First-principles data

HfV3Si3Ge (Pm) was studied in PET-OMat-S (machine-learned potential), where its lowest Γ-point phonon frequency excluding acoustic modes (imaginary reported as negative) equals 125.8 cm-1.